Computed values

ZrAlSb₂ (Amm2) was studied in PET-OMat-S (machine-learned potential), where its volume equals 23.1 Å³ per atom.
Within r2SCAN, RbCdYF₆ (P312) (remark: without LO-TO splitting) is found to have a top optical phonon of 449 cm⁻¹.
Cu4Bi (I4/m) was studied in HSE12, where its density of states within about 0.2 eV of the Fermi level equals 0.215 states/eV per atom, its elastic constant C11 equals 110.5 GPa, its elastic constant C12 equals 65.94 GPa, its elastic constant C13 equals 83.65 GPa, its elastic constant C33 equals 97.19 GPa and its elastic constant C44 equals 27.51 GPa.
WVRu₆ (P6̄m2) was studied in HSEsol, where its volume equals 13.3 Å³ per atom.